Computed values

methylated amorphous SiO2 (a model of SiOCH), with 2.8 Si-CH3 and 1.4 OH per nm², MoOF4 adsorbed, 1.45 nm² cell / transition-state theory on optB88-vdW//r²SCAN+rVV10 (remark: not checked against measurements; one patch of a glass that a learned potential made; the slab may have a lower form) / activation energy for molecular desorption from the Arrhenius equation at 250 °C: 0.77 eV / log10 of the rate constant for non-dissociative desorption in s⁻¹ at 150 °C: 7.9 / log10 of the rate constant for non-dissociative desorption in s⁻¹ at 250 °C: 9.6 / log10 of the rate constant for non-dissociative desorption in s⁻¹ at 350 °C: 10.8 / log10 of the rate constant for non-dissociative desorption in s⁻¹ at 450 °C: 11.7
amorphous Al2O3 with 7.2 OH per nm², HfCl4 adsorbed, 1.11 nm² cell / transition-state theory on ωB97M-V//r²SCAN+rVV10 (remark: not checked against measurements; includes a surface proton's move; one patch of a glass that a learned potential made; the slab has a lower form) / activation energy for molecular desorption from the Arrhenius equation at 250 °C: 2.69 eV / log10 of the rate constant for non-dissociative desorption in s⁻¹ at 150 °C: -13.8 / log10 of the rate constant for non-dissociative desorption in s⁻¹ at 250 °C: -7.7 / log10 of the rate constant for non-dissociative desorption in s⁻¹ at 350 °C: -3.5 / log10 of the rate constant for non-dissociative desorption in s⁻¹ at 450 °C: -0.5
NH2/NH-terminated amorphous Si3N4 (4.3 NH2/nm², 4.3 NH/nm²), AsH3 adsorbed, simulation cell cross-section 1.16 nm² / transition-state theory on r²SCAN+rVV10 (remark: not checked against measurements; one patch of a glass that a learned potential made; the slab has a lower form) / activation energy for molecular desorption from the Arrhenius equation at 250 °C: 0.28 eV / log10 of the pre-exponential factor for molecular desorption in s⁻¹ at 250 °C: 14.9 / log10 of the rate constant for non-dissociative desorption in s⁻¹ at 150 °C: 11.6 / log10 of the rate constant for non-dissociative desorption in s⁻¹ at 250 °C: 12.2 / log10 of the rate constant for non-dissociative desorption in s⁻¹ at 350 °C: 12.6 / log10 of the rate constant for non-dissociative desorption in s⁻¹ at 450 °C: 12.9
bare Ru(0001), tricarbonyl(trimethylenemethane)ruthenium adsorbed on a full inhibitor layer of 1,3-dimethylimidazol-2-ylidene (bound by IMe → C5H7N2* + ½ H2; 3.8 per nm²), less one molecule per cell,, 1.57 nm² cell / transition-state theory on r²SCAN+rVV10 (remark: not checked against measurements; the adsorbed precursor has a lower state, perhaps behind a barrier; with estimated vibrations) / activation energy for molecular desorption from the Arrhenius equation at 250 °C: 0.75 eV / log10 of the pre-exponential factor for molecular desorption in s⁻¹ at 250 °C: 17.6 / log10 of the rate constant for non-dissociative desorption in s⁻¹ at 150 °C: 8.6 / log10 of the rate constant for non-dissociative desorption in s⁻¹ at 250 °C: 10.3 / log10 of the rate constant for non-dissociative desorption in s⁻¹ at 350 °C: 11.5
clean W(110), RuO4 adsorbed, simulation cell cross-section 1.13 nm² / transition-state theory on r²SCAN+rVV10 (remark: a lower, reacted state exists) / activation energy for molecular desorption from the Arrhenius equation at 250 °C: 9.55 eV / log10 of the pre-exponential factor for molecular desorption in s⁻¹ at 250 °C: 17.8 / log10 of the rate constant for non-dissociative desorption in s⁻¹ at 150 °C: -95.9 / log10 of the rate constant for non-dissociative desorption in s⁻¹ at 250 °C: -74.1 / log10 of the rate constant for non-dissociative desorption in s⁻¹ at 350 °C: -59.4 / log10 of the rate constant for non-dissociative desorption in s⁻¹ at 450 °C: -48.8